First-principles data

| Formula | Space group | Method | ρ [g/cm^3] | ΔE vs. competing phases [meV/atom] |
|---|---|---|---|---|
| SmSCl | Pmmn, no. 59 | vdW-DF-cx | 4.39 | 81 |